Ti₃IrGa₅ (P6̄2m) was studied in PBEsol+DMFT, where its largest long-lived d-shell local moment in the paramagnetic state equals 0.196 μB, its maximum instantaneous local moment of a d shell equals 1.629 μB and its quasiparticle mass enhancement 1/Z equals 1.199. YN₂ (C2/c) was studied in r²SCAN, where its average Y-site bond length (10 nearest neighbors) equals 2.571 Å. Pb4Cd2Se3STe2 (Cm) was studied in r²SCAN, where its density ρ equals 7.679 g/cc, its ⟨dNN⟩ equals 2.977 Å, its lattice parameter along the a axis equals 22.44 Å, its b lattice parameter equals 4.314 Å, its lattice parameter c equals 7.474 Å and its ∠(a, c) of the conventional cell equals 109.4 deg. Within MS2, TiWP₂ (P3̄m1) is found to have an average volume per atom of 14.6 Å3/atom.